First-principles data

With HSE06, we obtain for O vacancy with added S near the amorphous HfO2/amorphous In3GaZn2O8 interface (0.1 Å deep in a-HfO2, measured from interface 1) (remark: one site in one model; a metastable level; the glass itself may hold the carrier; the defect moves or rebonds away from this site; includes a wider rearrangement of the stack; this method missed its lab check) an ε(+6/+5) − E_VBM, a-In3GaZn2O8 of 2.12 eV.
With LAK on r²SCAN geometries, we obtain for an O atom (bonded to 1 In, 1 Ga and 1 Zn; to 1 In, 2 Ga and 1 Zn without the defect; 2.37 Å from the defect) at an O vacancy (charge +2; the missing O was bonded to 2 In, 1 Ga and 1 Zn; nearest metals Zn at 2.2 Å, Ga at 2.3 Å, In at 2.5 Å, In at 2.5 Å and Ga at 3.2 Å) in amorphous In-Ga-Zn oxide (In:Ga:Zn = 4:1:1) (remark: such values missed their lab check; a learned potential made the glass; includes a lasting rearrangement of the glass) a C_Q(¹⁷O) of 3.11 MHz.
With rev-vdW-DF2//r²SCAN+rVV10, we obtain for the reaction PH3(g) → PH2* + H* (dissociative adsorption; PH2 goes to the Ga atom and H to the As atom) at two bonded surface atoms (bare Ga and bare As) on clean GaAs(110) under +3.0% biaxial strain (1.44 nm² surface cell) (remark: r2SCAN+rVV10 missed its lab check on barriers) a barrier height referenced to the adsorbed state of 1.26 eV, a ΔETS with reactants at infinite separation as reference of 0.60 eV and a reverse barrier height Eb,rev of 1.08 eV.
Calculations on the ligand-exchange pathway from ReF6 + AlCl3 to ReClF5 + AlCl2F in the gas phase with ωB97M-V//ωB97X-D3(BJ) (remark: not checked against measurements; strong spin-orbit coupling is left out) yield a ΔH≠ at T = 298 K, doublet spin surface, step 2 of 2, relative to separated reactants of -16.4 kJ/mol.
Calculations on the gas-phase ion-pair formation e⁻ + RhH(chd) → RhH⁻ + chd⁺ + e⁻ (chd: 1,3-cyclohexadiene) with CCSD(T)//ωB97X-D3(BJ) (remark: not checked against measurements; some of this molecule's thresholds have a large triples correction; spin-contaminated) yield a thermochemical threshold at 0 K of 9.63 eV.
Calculations on vacancy-assisted K migration in Ti2AlN (P63/mmc) (Al-site substitutional–vacancy pair, vacancy also on the Al site) with PBEsol on r²SCAN geometries (remark: the same calculation in r2SCAN missed its lab check; diffusion in real samples may be far faster) yield an activation energy for diffusion including the vacancy formation energy relative to bulk aluminum of 3.55 eV.
Calculations on a surface O atom (bonded to H and 2 Hf; donating an H bond to F; 0.2 Å below the adsorbate-free surface's top heavy atom) beside reacted F2 (split into 2 × F (on Hf)) on hydroxylated monoclinic HfO2(001), with 7.6 bridging OH per nm² (coverage 0.95 per nm²) with r²SCAN ΔSCF on r²SCAN+rVV10 geometries (remark: its lab check passed, but had no case like this; other products may be lower) yield a BE(O 1s) relative to E_vac of the surface prior to adsorption (single-line experimental calibration) of 536.72 eV, an O 1s chemical shift referenced to the substrate's own O 1s line of 1.42 eV, an initial-state component of the O 1s binding energy shift with respect to the substrate line of 0.46 eV and a core-hole screening contribution to the O 1s BE shift relative to the substrate signal of 0.96 eV.
Calculations on an O atom (bonded to 2 In and 2 Zn; 3.32 Å from the defect) at an O vacancy (charge +2; the missing O was bonded to 1 In and 2 Zn; nearest metals In at 2.1 Å, Zn at 2.3 Å, Zn at 2.4 Å, Zn at 3.1 Å and Zn at 3.1 Å) in amorphous In-Zn-O with In:Zn = 1:5 with r2SCAN (remark: such values missed their lab check; a learned potential made the glass) yield a C_Q(¹⁷O) of -2.17 MHz and a quadrupolar asymmetry of 0.79.
Calculations on the S_Se + V_Se pair on opposite faces of a free-standing 2H-WSe2 monolayer with rev-vdW-DF2 (remark: not checked against measurements) yield an E_form (neutral) w.r.t. α-S and solid Se of 2.10 eV.
With r²SCAN molecular dynamics, we obtain for one impact of a neutral 25 eV He atom on bare W(100) surface (θ = 0° from the surface normal, impact parameters b1 = 1.21 Å and b2 = 1.58 Å (both top-layer W), T_slab = 0 K, depth = 0 at the topmost host atom, negative above) (remark: one trajectory, not a mean) a distance between the projectile and the closest atom at time 340.9 fs of 1.66 Å.
With optB88-vdW//rev-vdW-DF2, we obtain for Cl loss from SiHCl3* to give SiHCl2* and Cl* on the Si-terminated (110) facet of Mo3Si already carrying 14.8 F adatoms per nm² (surface cell area 1.35 nm²) (remark: the same calculation in rev-vdW-DF2 missed its lab check on clean surfaces' barriers; the layer has a lower arrangement that the search missed; the barrier may be too high, as the path starts above the reactants' lowest state; the surface itself rearranges; counts from the reactant's rearranged layer; the top may be too high, as its layer is in a higher form than the reactant's; may include a further rebuilding of the surface; a lower path may have been missed) an apparent activation energy relative to the gas-phase reactant of 3.24 eV.
Calculations on an O atom (bonded to 4 In; 3.72 Å from the defect) at an O vacancy holding one H (charge +1; as H on metal; the missing O was bonded to 4 In; nearest metals In at 2.0 Å, In at 2.3 Å, In at 2.5 Å, In at 2.9 Å and Zn at 3.4 Å) in amorphous In-Zn-O with In:Zn = 5:1 with LAK on r²SCAN geometries (remark: such values missed their lab check; a learned potential made the glass; the sign means little, as η is near 1) yield a C_Q(¹⁷O) of -2.54 MHz.
With HSE06, we obtain for a Bi-for-Zn substitution in MgZnSe2 (P-4m2) (ordered alloy, chemical potentials referenced to the elemental phases) (remark: not checked against measurements) a ΔHf (EF = E_VBM + Eg/2) of 2.23 eV, a thermodynamically stable charge state at EF = E_VBM + Eg/2 of 1 e, a formation energy (charge +1, Fermi level at VBM) of 0.76 eV, a formation energy (charge 0, Fermi level at VBM) of 3.00 eV and a formation energy (charge -1, Fermi level at VBM) of 5.64 eV.
With BEEF-vdW on rev-vdW-DF2 geometries, we obtain for an ordered monolayer of the sulfonic acid C4H10O3S (R-SO3H → RSO3* + H*, R = butyl, H* on a surface anion) on bare RuO2(110) (2.55 molecules per nm², 1 per cell) (remark: not checked against measurements; r2SCAN+rVV10's magnetism here may be an artefact; without spin, though the layer may be magnetic) a reaction energy per molecule relative to the uncoated surface and gas-phase molecules (negative = favorable) of -2.82 eV.
With HSE06 on r²SCAN geometries, we obtain for an O atom (bonded to 2 In and 2 Zn; 2.61 Å from the defect) at interstitial H (charge -1; as H on metal; nearest metals Zn at 1.6 Å, Zn at 1.8 Å, Ga at 2.5 Å, Zn at 3.1 Å and In at 3.2 Å) in amorphous multicomponent oxide with In, Ga and Zn cations in a mole ratio of 1:3:6 (remark: such values missed their lab check; a learned potential made the glass; usually not the lowest form at this charge; the sign means little, as η is near 1) a C_Q(¹⁷O) of 2.61 MHz.
With HSE06 on r²SCAN geometries, we obtain for a Zn atom (bonded to 4 O; 3.49 Å from the defect) at an O vacancy (charge 0; the missing O was bonded to 1 Ga and 3 Zn; nearest metals Zn at 1.4 Å, Ga at 1.7 Å, Zn at 2.5 Å, Zn at 2.7 Å and Zn at 2.8 Å) in amorphous Ga-Zn-O with Ga:Zn = 1:2 (remark: such values missed their lab check; a learned potential made the glass; the sign means little, as η is near 1) a ⁶⁷Zn quadrupole coupling constant (C_Q) of 22.3 MHz.
Calculations on the band of the rock of GeH3 bonded to Si (mixed with the motion of the slab's own bonds; 4 modes per cell) at the reacting site after the step Ge2H6(g) → GeH3* + GeH3* (at two neighbouring top atoms (bare Si and bare Si)) on otherwise H-covered Si(111) (1.2 nm² cell) with PBEsol (remark: not checked against measurements; the product may have lower forms; less sure, as it couples to atoms that were held; rough, from few k-points) yield an IIR per cell (in-plane, x + y) of 15 km/mol.
Calculations on one adsorbed antimony atom at a step with a triangular microfacet (B type) on the (111) surface of palladium with transition-state theory on RPBE with PBEsol's prefactor (remark: the same calculation in r2SCAN+rVV10 missed its lab check on barriers; the slab's magnetism may be an artefact) yield a per-path rate constant for adatom hopping on the terrace at 25 °C of 2.7e+10 s⁻¹ and a per-path rate constant for adatom hopping on the terrace at 100 °C of 6.6e+10 s⁻¹.
Calculations on Sb-doped AlN (P63mc, 2.78% of N sites substituted, 1.3×10²¹ cm⁻³) (neutral dopants in a periodic supercell, undoped r2SCAN lattice parameters, without SOC) with TASK on r²SCAN geometries (remark: not checked against measurements) yield a ΔE of the lowest split CBM level (doped minus undoped) of -0.121 eV, an unfolded spectral weight of the lowest component of the split conduction band minimum of 82 %, a ΔE of the second-lowest split CBM level (doped minus undoped) of 1.323 eV and a spectral weight carried by the second-lowest level arising from the conduction-band-edge splitting of 8 %.
Calculations on Ge/Ti(0001) (single adatom) with RPBE (remark: the same calculation in r2SCAN+rVV10 missed its lab check on barriers) yield a lowest hopping diffusion barrier of 0.138 eV.
Calculations on H interstitial near the interface of SiO2 and Si0.75Ge0.25(110) strained to Si (site in a-SiO2 at 0.4 Å from interface no. 1, coordinated by 1 Si in the +1 state and by 1 Si in the -1 state) with HISS (remark: one site in one model; a metastable level in HSE06; its rebonding leaves an atom further out short of a bond; the same calculation in HSE06 missed its lab check) yield a 0/-1 trap level above the Si0.75Ge0.25 valence band edge of 0.23 eV.
Calculations on lanthanum and niobium co-doped o-HfO2 (Pbcn), dopant contents 6.25% La and 6.25% Nb of cation sites (polar-phase (001) in-plane lattice, ε∥ = -2%, this phase in its lowest-energy epitaxial orientation, single quasirandom Hf28La2Nb2O64 supercell) with PBEsol (remark: not checked against measurements) yield a pseudocubic lattice parameter, shortest axis of 4.955 Å, a middle pseudocubic lattice parameter of 5.147 Å and a long-axis lattice parameter of the pseudocubic cell of 5.646 Å.
Calculations on one NO molecule in amorphous SiO2 with one OH group to six Si (modelled as Si36O75H6) (at one cell's bottleneck, centred 2.35 Å from the nearest atom of the undisturbed glass, closest contact N to O 2.58 Å) with transition-state theory on r²SCAN+rVV10 (remark: not checked against measurements; the glass is a bond-switching model; the search can miss sites where the gas takes an electron or reacts; uncertain by an order of magnitude or more; a real film may be far more permeable) yield a log10 of that cell's dilute-gas permeability in mol/(m s Pa) at 25 °C of -17.1, a log10 of that cell's dilute-gas permeability in mol/(m s Pa) at 200 °C of -16.4 and a log10 of that cell's dilute-gas permeability in mol/(m s Pa) at 400 °C of -16.0.
Calculations on (001)-oriented polar orthorhombic Hf0.5Zr0.5O2 (space group Pca2_1) between short-circuited tantalum-terminated TaN(111) electrodes (8 cation planes thick, ordered alloy, rock-salt TaN strained to fit the film, abrupt single-domain model, polarization counted from cubic fluorite, with 1/2 O removed and 1/2 N added for each outermost cation at its top interface) with r²SCAN+rVV10 (remark: not checked against measurements; an electrode reconstructed; a band edge is near the Fermi level in r2SCAN+rVV10, so carriers may spill into the film; electrons in the film probably pin an interface's barrier) yield a shift in the average of the top and bottom electron barriers on switching the polarization from down to up of -1.04 eV.